First-principles data

At the PET-MAD-S 1.6 (machine-learned potential) level, SrRu2GeP (I4mm) shows a shear modulus (Hill average) of 52.40 GPa, a Young's modulus (Hill average) of 125.7 GPa, an elastic constant C11 of 199.1 GPa, an elastic constant C12 of 67.87 GPa, an elastic constant C13 of 42.53 GPa and an elastic constant C33 of 56.53 GPa.

At the PBEsol level, CsK2Cr3Te6 (C2/m) shows a shear modulus (Hill average) of 20.94 GPa, a Young's modulus (Hill average) of 52.80 GPa, a largest spin moment on one atom of 3.070 μB, an energy of mixing from CsCrTe2 and KCrTe2 in the R-3m structure of 7.837 meV/atom, a Poisson's ratio (Hill average) of 0.261 and a longitudinal speed of sound in a polycrystal of 3.483 km/s.

According to PET-OMat-S (machine-learned potential), Pd₅Au₂Sb (I4/mmm) has a shear modulus (Hill average) of 34.35 GPa, a Young's modulus (Hill average) of 95.59 GPa, an elastic constant C11 of 187.9 GPa, an elastic constant C12 of 108.6 GPa, an elastic constant C13 of 141.0 GPa and an elastic constant C33 of 169.0 GPa.

According to MACE-MPA-0 (machine-learned potential), CrCo8 (I4/mmm) has a shear modulus (Hill average) of 111.1 GPa, a Young's modulus (Hill average) of 282.6 GPa, an elastic constant C11 of 385.0 GPa, an elastic constant C12 of 83.32 GPa, an elastic constant C13 of 158.6 GPa and an elastic constant C33 of 287.7 GPa.

At the MACE-MPA-0 (machine-learned potential) level, ScMg2Cu2 (P-1) (remark: doubtful: the cells may differ in a second way, such as a distortion that only some of them made, so their differences needn't come from the stated change) shows a shear modulus (Hill average) of 27.26 GPa and a Young's modulus (Hill average) of 70.81 GPa.